Calculated properties

With r2SCAN+rVV10, we obtain for the reaction SiMe2(C2H4CF3)(NMe2) → SiMe2(C2H4CF3)* + NMe2* (SiMe2(C2H4CF3)(NMe2) = (dimethylamino)dimethyl(3,3,3-trifluoropropyl)silane) on amorphous Al2O3 with 7.2 OH/nm² (1.11 nm² supercell) (remark: this method missed its lab check on barriers; crowded by its periodic images; one patch of a glass that a learned potential made; other bonds change too; the slab has a lower form) an activation energy from the adsorbed state of 1.52 eV and an E_TS relative to the separated reactants of 0.08 eV.
Calculations on a peroxo defect of charge +2 arising from hole self-trapping in noncrystalline In-Ga oxide (In:Ga molar ratio 3:1) (Fermi level at the conduction band minimum, against the perfect film) with HSE (remark: a learned potential made the glass; not checked against measurements, and a related check on crystals missed) yield a standard deviation over sites at the top of the valence band of the formation energy (charge +2) of 0.25 eV.
With harmonic transition-state theory on rev-vdW-DF2, we obtain for the reaction Ta((CH3)3CN)* → Ta* + (CH3)3CN* on Si-terminated TaSi2(10-12) (remark: this method missed its lab check on barriers) a 200 °C forward rate constant, log10(k/s⁻¹) of 0.9, a 300 °C forward rate constant, log10(k/s⁻¹) of 3.0, a 400 °C forward rate constant, log10(k/s⁻¹) of 4.5 and a base-10 logarithm of the per-site reverse rate constant in s⁻¹ at 300 °C and unit coverages of 9.0.
With DD-r2SCAN, we obtain for a substitutional rhodium impurity in C (Fd-3m) (lowest-energy configuration for each charge state) a lowest principal value of the force dipole tensor at defect charge q = 0 (positive when it dilates the crystal) of 31.3 eV, an intermediate principal elastic dipole component, charge 0 (sign convention: positive = expansive) of 31.3 eV and a largest eigenvalue of the defect force-dipole tensor at charge 0 (positive when the defect expands the lattice) of 44.2 eV.
Calculations on interstitial H in amorphous In-Ga-Zn oxide (In:Ga:Zn = 1:1:2) (mean over samples, Fermi level at the conduction band minimum, against ½H2) with HSE06 (relaxed in HSE06) (remark: a learned potential made the glass; the activation energy is too high, to judge by measurements) yield an E_f + E_m (lowest formation energy, long-range migration barrier), q = +1 of 0.31 eV.
Calculations on an In atom (with a share of the trapped electrons; neighbours O at 2.13, 2.13, 2.27, 2.48 and 2.59 Å; nearest metal Zn at 2.86 Å; 4.5 Å from the defect) at interstitial H (charge -1; as a hydroxyl; nearest metals Zn at 2.4 Å, Ga at 2.5 Å, Ga at 2.6 Å, In at 2.8 Å and Ga at 2.8 Å) in non-crystalline In–Ga–Zn oxide with [In]:[Ga]:[Zn] = 2:1:2 with r2SCAN ΔSCF (remark: not checked against measurements; a learned potential made the glass; the structure isn't a minimum in HSE06; it may ionize in a larger cell; metals trap two of the electrons, and in HSE06 such forms are almost never as stable as charge +1; includes a lasting rearrangement of the glass; without the cell's charged background, about 0.2 eV higher per unit of positive charge) yield an In 3d XPS binding energy shift vs. the mean over In atoms in the defect-free film of -0.52 eV.
With vdW-DF2, we obtain for NH3 adsorbed on Ir(111), with a quarter layer of O in fcc hollows (2×2) (coverage 0.98 per nm², intact) (remark: not checked against measurements) an E_slab+ads − E_slab − E_ads,free of -1.16 eV.
Calculations on the lithium interstitial in alpha-BeO with r²SCAN yield a Bader charge of the Li atom in charge state +1 of 0.85 e.
Calculations on the reaction Al(CH3)* + H* → Al* + CH4* on Al-terminated Al3Ti(110) with rev-vdW-DF2 (remark: this method puts whole depositions too far uphill) yield a surface reaction energy ΔE, each adsorbate in its own cell of 0.04 eV.
With ωB97M-V//ωB97X-D3(BJ), we obtain for gaseous TiCp2⁺ (cation of: bis(cyclopentadienyl)titanium) a ground-state 2S + 1 value of 2.
Calculations on the model's only In atom bonded to seven O in the amorphous In2O3 in a stack of amorphous HfO2 on an amorphous In2O3 substrate with PBEsol on HSE06 geometries (remark: atoms' shifts narrowly missed their lab check; one small model of the interface) yield an initial-state contribution to the In 3d binding-energy shift, measured from the mean line inside amorphous In2O3 of -0.03 eV.
Calculations on the gas-phase reaction PH2I → PH2 + I with PBE0-D3(BJ) yield a P-I internuclear distance to the outgoing ligand in the undissociated reactant of 2.447 Å, a total Wiberg-Mayer bond order to the dissociating ligand of 1.00, a relaxed force constant of the cleaved bond, before cleavage of 182 N/m, a net Bader charge on the leaving group in the reactant of -0.19 e and a D_e (frozen fragment geometries) of 249 kJ/mol.
With ωB97M-V/SMD//B3LYP-D4, we obtain for the aqueous cleavage of the Sb-O bond of Sb(OH)2-OSb(OH)2 (a cluster model of the native oxide of a III-V compound of Sb) by HF with H3O⁺ (associative mechanism, 3 additional explicit waters, preformed etchant complex at 1 mol/L) (remark: this method missed its lab check; no saddle was found, so a constrained structure stands in for it) a ΔE_el(separated reactants → TS1, Sb–F formation + H transfer) of -48.9 kJ/mol and an electronic energy of the third transition state (Sb–O bond breaking) with respect to the separated reactants of -71.3 kJ/mol.
With HSE06 on r2SCAN geometries, we obtain for an additional antimony atom in the amorphous Al2O3 matrix (E_F at midgap) (remark: not checked against measurements; a learned potential made the glass) a preferred charge state of 1 e.
Calculations on one impact of a neutral 4 eV Xe atom on pristine Pt(111) (θ_i = 45° from the normal, impact parameters b_1 = 0.92 Å and b_2 = 1.05 Å (both top-layer Pt), T_s = 0 K, depth = 0 at the topmost host atom, negative above) with r2SCAN molecular dynamics (remark: one trajectory, not a mean) yield a projectile KE after 1.3 fs of 4.05 eV, a projectile KE after 27.2 fs of 4.08 eV, a projectile KE after 53.7 fs of 4.11 eV, a projectile KE after 80.2 fs of 4.05 eV, a projectile KE after 107.2 fs of 3.72 eV and a projectile KE after 136.1 fs of 2.66 eV.
With PBEsol at r2SCAN's lattice, we obtain for the hydrogen–tungsten complex (H_i–W_Hf) in m-HfO2 (charge -1, C1 symmetry, local vibrational mode: the highest of 2, mainly a stretch of W-H) a harmonic frequency of 2078 cm⁻¹.
Calculations on a Zn atom (bonded to 4 O; 3.25 Å from the defect) at an O vacancy holding one H (charge -1; as H on metal; the missing O was bonded to 1 Ga and 3 Zn; nearest metals Zn at 1.4 Å, Zn at 1.9 Å, Zn at 2.0 Å, Ga at 2.3 Å and Zn at 3.3 Å) in a-GaZnO (Ga:Zn = 1:5) with r²SCAN (remark: not checked against measurements; a learned potential made the glass; it may ionize in a larger cell; metals trap two of the electrons, and in HSE06 such forms are almost never as stable as charge +1; without the cell's charged background, about 0.2 eV higher per unit of positive charge; with the core hole its sign may differ) yield an initial-state Zn 1s core-level binding energy shift relative to the Zn average in the defect-free film of -0.32 eV and an initial-state ΔBE(Zn 1s) vs. the same atom without the defect of -0.02 eV.
Calculations on polar orthorhombic HfO2 with Ce substituting for 6.25% of the cations (Hf30Ce2O64 SQS (one configuration), (001) film, in-plane strain -2% biaxial, single domain, long axis labelled 1, polarization axis labelled 3 with its sense taken from the fluorite parent) with r2SCAN+rVV10 yield a frozen-ion piezoelectric stress coefficient e33 of 0.67 C/m2, an internal-strain term of e33 of -1.58 C/m2 and a clamped-ion elastic stiffness constant c33 of 464 GPa.
With CCSD(T)//ωB97M-V, we obtain for the gas-phase reaction Sr(OiPr)2 → SrH(OiPr) + Me2CO (remark: not checked against measurements; the saddle lies below the separated products) an enthalpy of activation, ΔH‡, at T = 298 K for one step of 128.1 kJ/mol.
Calculations on the aqueous conversion of [TiF(OH)4]⁻ (trigonal bipyramidal, singlet) to [TiOF(OH)2]⁻ (tetrahedral, singlet) (atom balance closed with H2O(liq)) with PBE0-D3(BJ)/SMD//B3LYP-D4 with no outer waters (remark: not checked against measurements) yield a ΔG° at 25 °C of -15.4 kJ/mol.
Calculations on SiH2OCH(CH3)2* → SiHOCH(CH3)2* + H* on C49 TiSi2(021) (Si-terminated, a < c < b setting) with optB88-vdW//rev-vdW-DF2 (remark: the same calculation in rev-vdW-DF2 missed its lab check) yield an intrinsic activation energy of the surface step, from the adsorbed reactant of 0.52 eV.
Calculations on Zn on Ge's site in rutile GeO2 (P42/mnm) (charge -2, atom: O with 2 Ge at 1.81 Å and 1 Zn at 2.00 Å, 2.0 Å from the defect) with PBEsol ΔSCF on r2SCAN geometries (remark: such values missed their lab check) yield an E_B(O 1s) − E_B(O 1s, perfect crystal) of -1.46 eV.
Calculations on a 2-atom Ru cluster on bare Si0.5Ge0.5(100), with buckled dimers (p(2×2)) (lowest energy found, reactions with the surface allowed) with GGA-PBEsol (remark: the same calculation in r2SCAN+rVV10 missed its lab check; may include a change of the surface itself; an atom lies within the surface; it reacts with the surface, and a lower structure may well be missing) yield an energy gain per atom on clustering of isolated adatoms (positive if clustering is favorable) of 0.78 eV, an excess energy per atom relative to the bulk metal of 1.02 eV and a binding energy per atom relative to free atoms (positive = bound) of 6.75 eV.
Calculations on F on O's site in amorphous InGaZnO4 of low density (5.53 g/cm³) (at an O site originally bonded to Zn at 1.84 Å, Zn at 1.87 Å, In at 2.11 Å, Fermi level at the conduction band minimum, against ½F2 and ½O2) with HSE (remark: a learned potential made the glass; not checked against measurements; one site in one model; may include the glass's own relaxation; the ion has left its site, so it's more like an interstitial near a neutral vacancy) yield a ΔE_f (charge -1) of -0.04 eV.